Task: estimate the LDA result for TiPtAg (P2/m) (remark: doubtful: it includes the strain energy of another functional's geometry).
Answer: formation energy referenced to the Cmmm phases of Pt$_2$Ag and Ti$_2$Ag -383.6 meV/atom

Q: What does PET-OMat-S (machine-learned potential) give for Ag$_4$PtTi$_7$ (C2/m) (remark: doubtful: the cell and its end members may not have kept one structure)?
A: The formation energy referenced to the Cmmm phases of Pt$_2$Ag and Ti$_2$Ag is -141.5 meV/atom.